Calculated properties

r2SCAN predicts that hafnium niobium antimonide (Hf2NbSb) (P4/mmm, #123) has a modulus of elasticity in shear of 73.5 GPa, an elastic modulus (E) of 186 GPa, a Poisson's ratio (μ) of 0.27, a calculated density of 11.5 g/cc, a B of 134 GPa and an A_U of 0.18.
r2SCAN predicts that ordered Mg1.5Zn0.5Ni (Fd-3m, #227) has a modulus of elasticity in shear of 40.8 GPa, an elastic modulus (E) of 105 GPa, a Poisson's ratio (μ) of 0.29, a calculated density of 4.58 g/cc, a B of 81.8 GPa and an A_U of 0.08.
r2SCAN predicts that SrLa2B18 (P4/mmm) has a modulus of elasticity in shear of 134 GPa, an elastic modulus (E) of 320 GPa, a Poisson's ratio (μ) of 0.19, a calculated density of 4.30 g/cc, a B of 172 GPa and an A_U of 1.0.
r²SCAN+U gives strontium cobalt ruthenium oxide (SrCoRuO6) (P312, #149) a modulus of elasticity in shear of 44.4 GPa, an elastic modulus (E) of 117 GPa, a Poisson's ratio (μ) of 0.32, a calculated density of 4.93 g/cc, a B of 96.0 GPa and an A_U of 1.4.
r2SCAN gives La3Mg2Pd2Si4 (Immm) a modulus of elasticity in shear of 44.1 GPa, an elastic modulus (E) of 113 GPa, a Poisson's ratio (μ) of 0.28, a calculated density of 5.41 g/cc, a B of 84.0 GPa and an A_U of 0.05.
r2SCAN predicts that the Sc-Co-Pt compound Sc2Co3Pt (R-3m, #166) has a modulus of elasticity in shear of 69.0 GPa, an elastic modulus (E) of 180 GPa, a Poisson's ratio (μ) of 0.30, a calculated density of 8.69 g/cc, a B of 150 GPa and an A_U of 0.30.
r²SCAN+U predicts that Ni2Mn3W(PO4)6 (P1) has a modulus of elasticity in shear of 38.1 GPa, an elastic modulus (E) of 103 GPa, a Poisson's ratio (μ) of 0.35, a calculated density of 3.91 g/cc, a B of 107 GPa and an A_U of 0.90.
r2SCAN gives rhodium titanium silicide (Rh2TiSi) (I4/mmm, #139) a modulus of elasticity in shear of 72.0 GPa, an elastic modulus (E) of 196 GPa, a Poisson's ratio (μ) of 0.36, a calculated density of 8.61 g/cc, a B of 237 GPa and an A_U of 2.8.